Computed values

Formula & Symmetry & System & Functional & Remark & Result \\
\hline
intermetallic HfRhPt & Imm2 & at the lattice parameters of TaRhPt & DFT-PBEsol & - & λ 0.420; electron mean free path at 300 K 5.735 nm \\
intermetallic Ir5Au & P4/mmm & - & DFT-PBEsol & - & electronic density of states near the Fermi level (within about 0.2 eV) 0.915 states/eV per atom; Hill shear modulus 157.2 GPa; isotropic Young's modulus in the Voigt–Reuss–Hill (VRH) scheme 406.4 GPa; elastic stiffness coefficient c11 608.9 GPa; elastic stiffness coefficient c12 177.7 GPa; elastic stiffness coefficient c13 232.2 GPa \\
intermetallic RhAuSn2 & P-3m1 & - & hybrid DFT (HSE06) & doubtful: it includes the strain energy of another functional's geometry & formation energy -0.42 eV/atom \\
Ba3InO & Pm-3m & - & DFT (r2SCAN) & - & atomic volume 33.4 Å3/atom \\
zirconium orthogermanate & Cmmm & under biaxial strain of +1.5% in the (001) plane & DD-PBE0 & - & calculated Eg 3.49 eV \\
GaBP2 & P-4m2 & uniaxial strain ε = +1.6% along [100] & DFT (r2SCAN) & - & strain energy per atom 2.750 meV/atom; uniaxial tensile stress (negative in compression) 3.437 GPa \\
V4CoTiHf2Ge4 & Amm2 & at 15 gigapascals & r2SCAN+rVV10 & - & atomic volume 14.2 Å3/atom \\
γ-indium(II) selenide & - & +4.5% shear, axes [1-100] and [0001] & PBEsol+D3 & - & strain energy per atom 2.723 meV/atom; shear stress 0.707 GPa \\
ZnCu2SiS2Te2 & C2 & - & DFT (r2SCAN) & - & frequency of the lowest Γ-point optical mode (negative values denote imaginary frequencies) 68.28 cm^-1 \\
CrB-type niobium monoboride & - & - & rev-vdW-DF2 & - & electronic density of states near the Fermi level (within about 0.2 eV) 0.241 states/eV per atom; mean Fermi speed 5.942 10⁵ m/s \\
HfVI6 (hafnium vanadium iodide) & C2/m & under biaxial strain of +1.5% in the (0001) plane & PBEsol+DMFT & - & maximum long-time d-shell magnetic moment in the paramagnetic phase 2.991 μ_B; maximum equal-time d-shell moment 3.129 μ_B \\
Cu2CdIn2Se3S2 & Cm & - & r2SCAN+rVV10 & doubtful: it includes the strain energy of another functional's geometry & formation energy -0.61 eV/atom \\